Computed values

ordered Mg0.75Zn0.25Se (No. 8) by HSEsol → volume 25.0 Å³ per atom